Calculated properties

formula & system & method & remark & result \\
\hline
amorphous SiO2 with 4.1×10¹⁴ OH/cm² & reaction O-H* + RuO4 → O-RuO3(OH)* at a full inhibitor layer of trimethoxy(phenyl)silane (bound by SiPh(OMe)3 + H* → SiC8H11O2* + CH4O; 2.1 per nm²), less one molecule per cell,, 1.45 nm² cell & optB88-vdW//r²SCAN+rVV10 & not checked against measurements; one patch of a glass that a learned potential made; the reference layer relaxed to a lower form; the slab has a lower form & ΔE_r for forming the adsorbed products from the non-interacting reactants 0.76 eV \\
process e⁻ + Sc(OH)3 → Sc(OH)2 + OH⁻ (dissociative attachment, gas phase) & - & B2GP-PLYP-D3(BJ)//ωB97X-D3(BJ) & not checked against measurements & thermodynamic energy threshold E_thr at 0 K 3.71 eV \\